Computed values

δ-Al3Ni2, substitutional zinc impurity at the nickel site, substitution level 1/12 by OFR2 (remark: doubtful: it includes the strain energy of another functional's geometry) => energy of substitution 1.34 eV
Pb3Cd5S6Te2 [Cm, #8], substitutional arsenic impurity at the sulfur site (site 2 of 6), substitution level 1/12 by DFT-PBEsol => energy of substitution 1.93 eV